[r2SCAN on r2SCAN+rVV10 geometries] α-cristobalite SiO2(101) with 2.4 OSiMe3 and 2.4 OH per nm², C atom (in a molecule with no bond to the surface; bonded to 2 H, C and P) of intact adsorbed BuPO3H2, coverage 0.61 per nm² (remark: one of several forms of this termination): ground-state partial charge on C from Bader analysis = -0.58 e, Bader atomic charge q(C) in the core-hole final state, hole charge counted = -1.42 e, screening electrons gained by the adsorbate with the core hole (Bader count, which overstates charge transfer) = 0.08